DFT results

We ran r²SCAN on CaAu2S4O16 (#12) and found that its mean force-constant self-term for Ca is 77 N/m, its mean force-constant self-term for Au is 474 N/m, its mean force-constant self-term for S is 1194 N/m and its mean force-constant self-term for O is 379 N/m. We ran r2SCAN+U on BiFeSbO6 (P-3) and found that its mean force-constant self-term for Bi is 227 N/m, its mean force-constant self-term for Fe is 258 N/m, its mean force-constant self-term for Sb is 542 N/m and its mean force-constant self-term for O is 193 N/m. When AgSH (Aem2) is calculated with r2SCAN+rVV10, the mean force-constant self-term for Ag is 97 N/m, the mean force-constant self-term for H is 136 N/m and the mean force-constant self-term for S is 223 N/m. When petalite (AlLiSi4O10) is calculated with r²SCAN, the mean force-constant self-term for Li is 85 N/m, the mean force-constant self-term for Al is 496 N/m, the mean force-constant self-term for Si is 789 N/m and the mean force-constant self-term for O is 396 N/m.